Compound  System  Theory  Remark  E_rel (reference: monoclinic film) [meV per formula unit]
polar o-ZrO2 with 12.5% of the cations replaced by La and 3.12% of the O sites left vacant as compensation  clamped to the polar phase's (001) plane at -2% biaxial strain, in its own lowest orientation, one quasi-random Zr28La4O62 cell  HSE06 on r²SCAN+rVV10 geometries  not checked against measurements; the best-oriented polar phase is strongly distorted  -20.7